compound  space group  case  functional  remark  result
BaSbAsO6  P312  (11-20) surface, 5.1 Å film  LDA  -  ionization potential 7.01 eV
Cs1 K1 Na2 Te2  P-3m1, no. 164  -  WC  -  electron effective mass 0.21 m_e
Ca1 Cu1 O8 W2  P-1, no. 2  neutral Cu-on-W antisite ($\mathrm{Cu_{W}}$), 36-atom supercell, elemental reference states  HSE06  doubtful: it includes the strain energy of another functional's geometry  E$_{form}$ 12.41 eV
Cu1 O2 Rb1  C2/c, no. 15  substitutional Ba impurity at the Rb site ($\mathrm{Ba_{Rb}}$), 1/8 substitution  HSE06  doubtful: it includes the strain energy of another functional's geometry  energy of substitution -2.65 eV
Al4 Ir1 Ni2 Pt1  Cm, no. 8  substitutional Cu impurity at the Ni site ($\mathrm{Cu_{Ni}}$) (next to 8 Al, 4 Ir, 1 Ni and 1 Pt), 1/8 substitution  r2SCAN  -  DOS near E$_F$ (about ±0.4 eV) 0.396 states/eV per atom
Ag1 Cu1 In2 Se2 Te2  C2, no. 5  neutral Se interstitial ($\mathrm{Se_{i}}$), 32-atom supercell, elemental reference states  PBEsol  -  E$_{form}$ 1.10 eV
C1 Hf2 N3 Nb2(110) surface  P2/m, no. 10  slab thickness = 5.3 Å  HISS  doubtful  work function 3.72 eV
Ba4 La1 O12 Sn3  Im-3m, no. 229  -  LDA  -  DOS near E$_F$ (about ±0.4 eV) 0.620 states/eV per atom
Sc2 Y3(001) surface  C2/c, no. 15  slab thickness = 4.1 Å  r2SCAN  -  work function 3.07 eV
omega-Ti(10-11) surface  -  slab thickness = 11.4 Å  PBEsol  -  DOS near E$_F$ (about ±0.2 eV) 1.421 states/eV per atom
Na2HOBr  P21/m  (010) surface, 7.4 Å film  HISS+SOC  -  calculated energy gap 5.71 eV
Al3 As1 In1 Sb3  Amm2, no. 38  substitutional Ga impurity at the Al site ($\mathrm{Ga_{Al}}$) (next to 1 As and 3 Sb), 1/12 substitution  r2SCAN  -  a-axis lattice constant 4.359 angstrom; b 8.678 angstrom; c lattice constant 12.30 angstrom; ⟨d⟩ from the doped site to its 4 NNs 2.625 angstrom; relative change in mean atomic volume -0.079 %
Ca2 Ga2 Sr1(100) surface  I4/mmm, no. 139  slab thickness = 14.5 Å  HSE06  -  calculated energy gap 0.00 eV
C1 N1 P1 Zn1  Fdd2, no. 43  -  PBEsol  doubtful: the cell and its end members may not have kept one structure  alloy formation enthalpy from the I-42d parent compounds ZnCN$_2$ and ZnCP$_2$ 15.10 meV atom⁻¹
BiTe2  C2/m  -  LDA  -  calculated maximum gap around the Fermi energy 0.210 eV; calculated highest occupied to lowest unoccupied eigenvalue gap 0.210 eV
Cs2 Ni3 S4  P6$_3$/mmc, no. 194  substitutional As impurity at the S site ($\mathrm{As_{S}}$) (site 1 of 2), 1/16 substitution  MS0  -  calculated maximum gap around the Fermi energy 0.934 eV; calculated highest occupied to lowest unoccupied eigenvalue gap 0.000 eV